Computed values

amorphous In-Ga oxide (In:Ga = 2:1), Ga atom (bonded to 4 O; to 5 O without the defect; 2.89 Å from the defect) at interstitial H (charge -1; as a hydroxyl; nearest metals In at 2.8 Å, In at 2.9 Å, Ga at 2.9 Å, In at 3.0 Å and In at 3.1 Å)
functional: DFT-r2SCAN
remark: such values missed their lab check; a learned potential made the glass; metals trap two of the electrons, and in HSE06 such forms are almost never as stable as charge +1; includes a lasting rearrangement of the glass; the sign means little, as η is near 1
gallium-71 quadrupolar coupling C_Q: -10.9 MHz
electric field gradient asymmetry parameter: 0.95